triclinic MnRbI$_3$ [P$\bar{1}$, No. 2], substitutional Te impurity at the I site (Te$_{\mathrm{I}}$) (4-fold site), 1 in 18 by GW (G0W0@r²SCAN) (remark: doubtful) => calculated maximum gap around the Fermi energy 2.465 eV
tetragonal Pt$_3$Co$_7$Fe$_4$ [P4mm, No. 99] by EAM (force field) (remark: doubtful: it relaxed to a cell whose proportions differ from the given one's by over 8%) => G$_{VRH}$ 66.81 GPa, aggregate Young's modulus Y (VRH) 181.9 GPa, C$_{11}$ 267.5 GPa, C$_{12}$ 204.1 GPa, C$_{13}$ 200.4 GPa, C$_{33}$ 231.0 GPa
orthorhombic Zn$_3$MgCa$_3$Sr [Fmmm, No. 69] by MACE-MPA-0 (machine-learned potential) => G$_{VRH}$ 16.97 GPa, aggregate Young's modulus Y (VRH) 41.70 GPa, maximum phonon frequency at Γ (simulation cell) 194.6 1/cm, formation energy referenced to the I4/mmm phases of Sr$_4$MgZn$_3$ and Ca$_4$MgZn$_3$ 9.378 meV atom⁻¹, Poisson's ratio (Voigt–Reuss–Hill average) 0.229, polycrystalline longitudinal elastic wave velocity v$_l$ 3.885 km/s
hexagonal SrLiP [P6$_3$/mmc, No. 194], (11$\bar{2}$0) surface, 4.3 Å film by AM05 => electron affinity (EA) 1.15 eV
Rh4Ni2In2BC [I4/mmm] by PBEsol => formation energy -0.27 eV/atom
tetragonal GaRuV [I4mm, No. 107], (110) surface, 10.6 Å film by SG4 => DOS near E$_F$ (about ±0.2 eV) 0.767 states/eV per atom
orthorhombic Al$_8$Ga$_3$La$_3$ [Immm, No. 71] by r²SCAN+SOC => DOS near E$_F$ (about ±0.4 eV) 0.322 states/eV per atom
BaCeI4 [C2/c] by PBEsol => max. atomic spin moment m$_s$ 1.079 μB, DOS near E$_F$ (about ±0.4 eV) 1.235 states/eV per atom, DOS spin polarization near E$_F$ 83.14 %
tetragonal SnHf$_5$Sb$_2$ [I4/mcm, No. 140], (101) surface, 5.0 Å film by SevenNet-l3i5 (machine-learned potential) => surface energy γ 0.85 J/m²
tetragonal Y$_4$CS$_3$ [I4/mmm, No. 139] by r²SCAN => DOS near E$_F$ (about ±0.4 eV) 0.290 states/eV per atom
orthorhombic Na$_2$RbH$_3$ [Immm, No. 71], (010) surface, 9.5 Å film by r²SCAN => surface energy γ 0.24 J/m²
orthorhombic AlSc$_7$N$_8$ [Pmmm, No. 47], neutral missing Sc atom (V$_{\mathrm{Sc}}$) (site 1 of 4), 32-atom cell by PBEsol => calculated maximum gap around the Fermi energy 0.225 eV, calculated occupied-unoccupied gap 0.000 eV